DFT results

formula & symmetry & method & electronic density of states N(E$_{F}$) with SO coupling [per eV per atom] \\
\hline
monoclinic Bi$_{4}$Ca$_{2}$HfSc & P2/m & r2SCAN+rVV10 & 0.24 \\
cubic InNiSn & F-43m & DFT-r2SCAN & 0.34 \\
triclinic CoO$_{6}$OsYb$_{2}$ & P-1 & r2SCAN+U & 0.99 \\
monoclinic Bi$_{2}$MgO$_{6}$Rh & P2$_{1}$/c & DFT-r2SCAN & 0.25 \\